Computed values

formula; space group; method; computed direct band gap [eV]; experimental value
CdTe; Pbca; r2SCAN+rVV10; 1.29; CdTe (F-43m): band gap = 1.56 eV (0 K)